hydroxylated wz-ZnO(0001) (5.6 μ-OH nm⁻²), surface Zn atom (bonded to 4 O; 1.4 Å below the adsorbate-free surface's top heavy atom) beside intact adsorbed ZnEt2, coverage 0.92 per nm²
functional: HSE06 ΔSCF on r2SCAN+rVV10 geometries
remark: its lab check passed, but had no case like this; the slab has an unscreened polarization field; the slab's own field lowers the top's lines by roughly 0.2 eV against the substrate's; its calibration, in a metal, may not carry over; at best metastable, as a reacted form is lower; a bond of the surface opens
core-level Zn 2p3/2 binding energy (from the vacuum level of the adsorbate-free surface, calibrated to one measured line): 1024.59 eV